Computed values

Q: What does hybrid DFT (HSE06) give for a complex of a Ga dopant on a Si site and a Si vacancy in zinc-blende Si0.5Ge0.5 (F-43m) (chemically ordered alloy, total spin moment of 0 μ_B in the -1 charge state and 1 μ_B in the -2 charge state) (remark: the same atoms are lower as another defect; the spin is unsure; the pair isn't bound at some charges; from an extrapolated curve; such barriers missed their lab check, and real ones can be far lower)?
A: The classical electron capture barrier at charge -1 from the configuration coordinate diagram is 0.14 eV.

Q: What does hybrid DFT (HSE06) give for C at an interstitial site in alpha-quartz SiO2 (P3_221) (net magnetization 0 μB (q = 0), 1 μB (q = -1)) (remark: one vibration describes it poorly; such barriers missed their lab check, and real ones can be far lower)?
A: The classical electron capture barrier at charge 0 from the configuration coordinate diagram is 0.07 eV, the Marcus barrier for electron capture in charge state 0 is 0.01 eV and the Eb (Marcus), hole capture, q = -1 is 1.78 eV.

Q: What does hybrid DFT (HSE06) give for a complex of a B dopant on a Si site and a C vacancy in 4H-SiC (hexagonal C site plus cubic (k) Si site, M(q = 0) = 1 μ_B, M(q = -1) = 0 μ_B) (remark: such barriers missed their lab check, and real ones can be far lower)?
A: The classical electron capture barrier at charge 0 from the configuration coordinate diagram is 0.01 eV and the Marcus barrier for electron capture in charge state 0 is 0.00 eV.

Task: estimate the HISS result for a Re dopant on a Si site in beta-Si3N4 (net magnetization 1 μB (q = 0), 0 μB (q = -1)) (remark: such barriers missed their lab check, and real ones can be far lower).
Answer: classical electron capture barrier at charge 0 from the configuration coordinate diagram 1.38 eV and Marcus barrier for electron capture in charge state 0 1.33 eV